Computed values

amorphous form of InGaZnO4, Zn atom (bonded to 5 O; 2.54 Å from the defect) at interstitial H (charge +1; as a hydroxyl; nearest metals Ga at 2.5 Å, Zn at 2.5 Å, Zn at 2.7 Å, Ga at 2.7 Å and Ga at 2.8 Å) by HSE06 on r2SCAN geometries (remark: such values missed their lab check; a learned potential made the glass; includes a lasting rearrangement of the glass) → ⁶⁷Zn quadrupole coupling C_Q (eQV_zz/h) -12.3 MHz